According to PBEsol on HSE06 geometries, the Vac_O-N_O associate in rutile GeO2 (#136) (charge +2, spin 1/2, about C2v symmetry, nucleus: Ge with 4 O at 1.76 to 1.88 Å and 1 N at 1.86 Å, 1.86 Å from the atom with the most spin, mean of 2 alike) has a quadrupole coupling eQVzz/h of ⁷³Ge of 42.4 MHz and a net spin on the atom (in its Voronoi cell) of -0.009 electrons.